rhombohedral GeSb2Se4 (R3m, no. 160), 2D sheet, layer number N = 1
functional: HSE06
calculated VBM–CBM gap: 0.30 eV